DFT results

[LAK on r2SCAN geometries] 3C-SiC (space group F-43m) doped with 3.0×10²¹ cm⁻³ Te occupying 6.25% of the C sites, neutral dopants in a periodic supercell, undoped r2SCAN lattice parameters, without SOC (remark: the same calculation in HSE06 missed its lab check): calculated doping-induced band gap change between the host-like band edges = -0.724 eV
[HSE06 on r2SCAN geometries] SnO2 (P42/mnm) with a substitutional molybdenum concentration of 1.1×10²¹ cm⁻³ (4.17% of the tin positions), neutral dopants in a periodic supercell, undoped r2SCAN lattice parameters, without SOC (remark: this method missed its lab check; other states lie between the host-like edges): calculated doping-induced band gap change between the host-like band edges = 0.138 eV
[r2SCAN meta-GGA] 4H-SiC (P63mc) with As on 2.78% of the Si sites (1.3×10²¹ cm⁻³), periodic array of neutral dopants, site beside 4 C (quasi-cubic), at the undoped r2SCAN lattice, site symmetry 3m, no spin-orbit coupling (remark: the same calculation in HSE06 missed its lab check; another form is close in energy, and other methods may prefer it): calculated doping-induced band gap change between the host-like band edges = -0.032 eV
[LAK on r2SCAN geometries] InP:Si (F-43m, N_Si = 7.3×10²⁰ cm⁻³, 3.7% of P sites), neutral dopant repeated periodically, cell clamped at the dopant-free r2SCAN+rVV10 lattice, SO coupling ignored (remark: the same calculation in HSE06 missed its lab check): calculated doping-induced band gap change between the host-like band edges = -0.128 eV
[HSE06 on r2SCAN geometries] GaAs:Ge (F-43m, N_Ge = 6.9×10²⁰ cm⁻³, 3.12% of As sites), neutral dopants in a periodic supercell, undoped r2SCAN lattice parameters, without SOC (remark: this method missed its lab check): calculated doping-induced band gap change between the host-like band edges = -0.071 eV
[r2SCAN meta-GGA] Si3Ge (P-4m2) with Sn on 2.08% of the Si sites (7.5×10²⁰ cm⁻³), ordered alloy, periodic array of neutral dopants, site beside 2 Si and 2 Ge, at the undoped r2SCAN lattice, site symmetry mm2, no spin-orbit coupling (remark: the same calculation in HSE06 missed its lab check; another form is close in energy, and other methods may prefer it): calculated doping-induced band gap change between the host-like band edges = -0.024 eV
[r2SCAN meta-GGA] InP:C (F-43m, N_C = 6.1×10²⁰ cm⁻³, 3.12% of P sites), neutral dopant repeated periodically, cell clamped at the dopant-free r2SCAN+rVV10 lattice, SO coupling ignored (remark: the same calculation in HSE06 missed its lab check): calculated doping-induced band gap change between the host-like band edges = -0.111 eV
[r2SCAN meta-GGA] F-43m 3C-SiC with 0.926% Te occupancy of the C site (4.5×10²⁰ cm⁻³), neutral dopants in a periodic supercell, undoped r2SCAN lattice parameters, without SOC (remark: the same calculation in HSE06 missed its lab check): calculated doping-induced band gap change between the host-like band edges = -0.090 eV
[r2SCAN meta-GGA] SnO2 (P42/mnm) with a substitutional germanium concentration of 1.1×10²¹ cm⁻³ (4.17% of the tin positions), neutral dopants in a periodic supercell, undoped r2SCAN lattice parameters, without SOC (remark: the same calculation in HSE06 missed its lab check): calculated doping-induced band gap change between the host-like band edges = -0.136 eV
[r2SCAN meta-GGA] SnO2 (P42/mnm) with P on 6.25% of the Sn sites (1.7×10²¹ cm⁻³), periodic array of neutral dopants, at the undoped r2SCAN lattice, no spin-orbit coupling (remark: the same calculation in HSE06 missed its lab check): calculated doping-induced band gap change between the host-like band edges = -0.481 eV
[r2SCAN meta-GGA] Si (Fd-3m) doped with 1.56 at.% substitutional Tl (7.7×10²⁰ cm⁻³), neutral dopants in a periodic supercell, undoped r2SCAN lattice parameters, without SOC (remark: the same calculation in HSE06 missed its lab check): calculated doping-induced band gap change between the host-like band edges = -0.187 eV
[r2SCAN meta-GGA] zirconium-doped R3m InGaZnO4 with a dopant concentration of 3.1×10²¹ cm⁻³ (25% of the indium sites), crystal with separate Ga and Zn layers, neutral dopants in a periodic supercell, undoped r2SCAN lattice parameters, without SOC (remark: the same calculation in HSE06 missed its lab check): calculated doping-induced band gap change between the host-like band edges = 0.177 eV